Computed values

At the detailed balance with unit sticking on rev-vdW-DF2 level, CH3C(CH3)NH adsorbed on Rh(111) (remark: this method missed its lab check on binding energies) shows a log10 of the rate constant for desorption in s⁻¹ at 200 °C of 1.7, a log10 of the rate constant for desorption in s⁻¹ at 300 °C of 4.6 and a log10 of the rate constant for desorption in s⁻¹ at 400 °C of 6.6.

According to ωB97M-V/SMD//B3LYP-D4 with 12 explicit outer waters, [Sn(H2O)5]2+ in water (roughly square pyramidal, singlet) has a summed IAO partial charge of the outer waters of 0.56 e.